Computed values

Within PBEsol on HSE06 bands + SOC, wurtzite BP (at p = 2 GPa) (remark: doubtful) is found to have an electron mobility (directional average, 300 K) of 3420 cm² V⁻¹ s⁻¹, a basal-plane component of the electron mobility tensor at 300 K of 2739 cm² V⁻¹ s⁻¹, a μ$_{n}$ (∥ c, T = 300 K) of 4783 cm² V⁻¹ s⁻¹, a one-third of the trace of the hole mobility tensor at 300 K of 1949 cm² V⁻¹ s⁻¹ and a μ$_{h}$ in the basal plane at 300 K of 2097 cm² V⁻¹ s⁻¹. When BP (F-43m) at ambient pressure is measured, the electron mobility is 40 cm²/(V s) (300 K) and the electron mobility is 120 cm²/(V s) (300 K, drift mobility, purest material). When BP (adamantine, F-43m) at ambient pressure is measured, the hole mobility is 500 cm²/(V s) (300 K, Hall mobility). When BP (zincblende, F-43m) at ambient pressure is measured, the electron mobility is 120 cm²/(V s).
c-BAs was studied in PBEsol on HSE06 bands + SOC, where its electron mobility (directional average, 300 K) equals 1348 cm² V⁻¹ s⁻¹ and its one-third of the trace of the hole mobility tensor at 300 K equals 2142 cm² V⁻¹ s⁻¹.